Simulation summary

Q: What does harmonic transition-state theory on rev-vdW-DF2 give for WOI4(ads) → WI4(ads) + O(ads) on the W(110) surface (remark: this method missed its lab check on barriers; no saddle, as the path falls straight to the products; a reactant or product has no intact minimum; further bonds break past the saddle)?
A: The log10 of the reverse rate coefficient in s⁻¹ per surface site at 300 °C, for unit coverages of the reacting species is 4.4.

Q: What does harmonic transition-state theory on RPBE//rev-vdW-DF2 give for SiCl3N(CH3)2* dissociation into SiCl2N(CH3)2* and Cl* on the Si-terminated C49-TiSi2(021) surface (a < c < b)?
A: The log10 of the reverse rate coefficient in s⁻¹ per surface site at 300 °C, for unit coverages of the reacting species is -1.4 and the reactive sticking coefficient at 300 °C (log10) is -19.0.